DFT results

Calculations on an O atom (bonded to 2 Ga and 1 Zn at 1.85 to 1.99 Å) in amorphous Ga-Zn oxide (Ga:Zn = 5:1) (defect-free, quenched sample 6) with LAK on r²SCAN geometries (remark: such values missed their lab check; a learned potential made the glass) yield a ¹⁷O C_Q of 4.72 MHz.
Calculations on an O atom (bonded to 4 In; 3.87 Å from the defect) at interstitial H (charge -1; as a hydroxyl; nearest metals In at 2.8 Å, In at 2.8 Å, In at 3.0 Å, In at 3.0 Å and In at 3.2 Å) in amorphous In-Ga oxide (In:Ga = 2:1) with LAK on r²SCAN geometries (remark: such values missed their lab check; a learned potential made the glass; metals trap two of the electrons, and in HSE06 such forms are almost never as stable as charge +1; includes a lasting rearrangement of the glass) yield a ¹⁷O C_Q of 1.50 MHz.
With LAK on r²SCAN geometries, we obtain for an O atom (bonded to 1 In and 2 Ga; 3.14 Å from the defect) at an O vacancy holding one H (charge -1; as H on metal; the missing O was bonded to 1 In, 1 Ga and 1 Zn; nearest metals Zn at 1.9 Å, Ga at 1.9 Å, In at 2.2 Å, Ga at 3.2 Å and In at 3.7 Å) in amorphous InGaZnO_x (In/Ga/Zn molar ratio 3/2/1) (remark: such values missed their lab check; a learned potential made the glass; metals trap two of the electrons, and in HSE06 such forms are almost never as stable as charge +1) a ¹⁷O C_Q of 4.67 MHz.
Calculations on an O atom (bonded to 2 In, 1 Ga and 1 Zn; 3.45 Å from the defect) at an O vacancy holding one H (charge +1; as H on metal; the missing O was bonded to 2 In and 2 Ga; nearest metals In at 2.1 Å, Ga at 2.2 Å, Ga at 2.4 Å, In at 2.5 Å and Zn at 2.9 Å) in amorphous InGaZnO_x (In/Ga/Zn molar ratio 2/3/1) with DFT (r2SCAN) (remark: such values missed their lab check; a learned potential made the glass) yield a ¹⁷O C_Q of -2.26 MHz and an EFG asymmetry parameter η of 0.80.
Calculations on an O atom (bonded to 1 In and 3 Zn; 3.20 Å from the defect) at an O vacancy holding one H (charge -1; as H on metal; the missing O was bonded to 1 In and 2 Zn; nearest metals Zn at 1.7 Å, Zn at 1.9 Å, In at 2.1 Å, Zn at 3.3 Å and Zn at 3.5 Å) in indium zinc oxide (amorphous, 1 In per 1 Zn) with DFT (r2SCAN) (remark: such values missed their lab check; a learned potential made the glass; it may ionize in a larger cell; metals trap two of the electrons, and in HSE06 such forms are almost never as stable as charge +1; the sign means little, as η is near 1) yield a ¹⁷O C_Q of 2.00 MHz and an EFG asymmetry parameter η of 0.95.
Calculations on an O atom (bonded to 2 Ga and 1 Zn; 2.93 Å from the defect) at an O vacancy (charge 0; the missing O was bonded to 2 Ga and 1 Zn; nearest metals Ga at 1.5 Å, Ga at 1.6 Å, Zn at 2.4 Å, Zn at 3.1 Å and Ga at 3.2 Å) in gallium zinc oxide (amorphous, 2 Ga per 1 Zn) with LAK on r²SCAN geometries (remark: such values missed their lab check; a learned potential made the glass) yield a ¹⁷O C_Q of 2.90 MHz.
With HSE06 on r²SCAN geometries, we obtain for an O atom (bonded to 1 Ga and 2 Zn; to 1 Ga and 3 Zn without the defect; 1.69 Å from the defect) at interstitial H (charge +1; as a hydroxyl; nearest metals Zn at 2.2 Å, Ga at 2.3 Å, Zn at 2.4 Å, Zn at 2.6 Å and Ga at 2.6 Å) in gallium zinc oxide (amorphous, 1 Ga per 1 Zn) (remark: such values missed their lab check; a learned potential made the glass) a ¹⁷O C_Q of -3.49 MHz.
With LAK on r²SCAN geometries, we obtain for an O atom (bonded to 1 In and 2 Ga; 2.90 Å from the defect) at an O vacancy with one H 2.7 Å away (charge -1; as H on metal; the missing O was bonded to 2 In and 1 Zn; the metals nearest to the vacant site are Zn at 1.7 Å, In at 1.7 Å, In at 2.3 Å, Zn at 3.2 Å and In at 3.3 Å) in low-density amorphous InGaZnO4 (5.53 g/cm³) (remark: such values missed their lab check; a learned potential made the glass; metals trap two of the electrons, and in HSE06 such forms are almost never as stable as charge +1) a ¹⁷O C_Q of 3.83 MHz.
With HSE06 on r²SCAN geometries, we obtain for an O atom (bonded to 3 In and 1 Zn; 3.22 Å from the defect) at an O vacancy holding one H (charge -1; as H on metal; the missing O was bonded to 4 In; nearest metals In at 2.0 Å, In at 2.2 Å, In at 2.3 Å, In at 2.4 Å and Zn at 3.3 Å) in indium zinc oxide (amorphous, 5 In per 1 Zn) (remark: such values missed their lab check; a learned potential made the glass; it may ionize in a larger cell; metals trap two of the electrons, and in HSE06 such forms are almost never as stable as charge +1) a ¹⁷O C_Q of 3.23 MHz.
With DFT (r2SCAN), we obtain for an O atom (bonded to 3 Ga; 3.49 Å from the defect) at interstitial H (charge -1; as a hydroxyl; nearest metals Ga at 2.4 Å, Ga at 2.5 Å, Ga at 2.7 Å, Ga at 2.7 Å and Ga at 2.8 Å) in Ga2O3 with an amorphous structure (remark: such values missed their lab check; a learned potential made the glass; metals trap two of the electrons) a ¹⁷O C_Q of 4.56 MHz and an EFG asymmetry parameter η of 0.75.
With LAK on r²SCAN geometries, we obtain for an O atom (bonded to 1 Ga and 3 Zn at 1.88 to 2.05 Å) in gallium zinc oxide (amorphous, 1 Ga per 2 Zn) (undefected host, quenched structure no. 4) (remark: such values missed their lab check; a learned potential made the glass) a ¹⁷O C_Q of 1.72 MHz.
With DFT (r2SCAN), we obtain for an O atom (bonded to 3 In; 3.02 Å from the defect) at interstitial H (charge -1; as a hydroxyl; nearest metals In at 2.3 Å, In at 2.7 Å, In at 2.7 Å, In at 2.8 Å and In at 3.1 Å) in In2O3 with an amorphous structure (remark: such values missed their lab check; a learned potential made the glass; it may ionize in a larger cell; metals trap two of the electrons, and in HSE06 such forms are almost never as stable as charge +1; includes a lasting rearrangement of the glass) a ¹⁷O C_Q of 4.83 MHz and an EFG asymmetry parameter η of 0.65.
Calculations on an O atom (bonded to 3 Ga; 2.73 Å from the defect) at an O vacancy with one H 4.1 Å away (charge +1; as H on metal; the missing O was bonded to 3 Ga; the metals nearest to the vacant site are Ga at 2.2 Å, Ga at 2.6 Å, Ga at 2.9 Å, Ga at 3.1 Å and Ga at 3.1 Å) in indium gallium oxide (amorphous, 1 In per 5 Ga) with DFT (r2SCAN) (remark: such values missed their lab check; a learned potential made the glass) yield a ¹⁷O C_Q of 6.86 MHz and an EFG asymmetry parameter η of 0.38.
With r²SCAN with semicore states, we obtain for an O atom (bonded to 3 In and 1 Ga at 1.85 to 2.38 Å) in amorphous InGaZnO_x (In/Ga/Zn molar ratio 10/1/1) (undefected host, quenched structure no. 5) (remark: such values missed their lab check; a learned potential made the glass) a ¹⁷O C_Q of -3.80 MHz.
With LAK on r²SCAN geometries, we obtain for an O atom (neighbours Zn at 1.92 Å (which has 3 O), Zn at 1.98 Å (4 O), In at 2.15 Å (6 O); 2.23 Å from the defect) at an O vacancy with one H 3.9 Å away (charge -1; as H on metal; the missing O was bonded to 1 In and 3 Zn; the metals nearest to the vacant site are Zn at 1.5 Å, Zn at 1.7 Å, Zn at 1.8 Å, Zn at 2.6 Å and Zn at 2.9 Å) in amorphous In-Zn oxide (In:Zn = 1:3) (remark: such values missed their lab check; a learned potential made the glass; metals trap two of the electrons, and in HSE06 such forms are almost never as stable as charge +1) a ¹⁷O C_Q of 4.36 MHz and an EFG asymmetry parameter η of 0.72.
Calculations on an O atom (bonded to 3 In and 1 Zn at 2.04 to 2.21 Å) in indium zinc oxide (amorphous, 2 In per 1 Zn) (undefected host, quenched structure no. 8) with r²SCAN with semicore states (remark: such values missed their lab check; a learned potential made the glass) yield a ¹⁷O C_Q of -2.42 MHz.